Sc3IrO6 (#148); DFT-r2SCAN; electron occupation of the 3d subshell per scandium atom 1.2; centroid of the occupied Sc 3d PDOS (E_VBM = 0) -4.57 eV; electron occupation of the 5d subshell per iridium atom 7.1; centroid of the occupied Ir 5d PDOS (E_VBM = 0) -2.28 eV; electron occupation of the 2p subshell per oxygen atom 5.0; centroid of the occupied O 2p PDOS (E_VBM = 0) -4.31 eV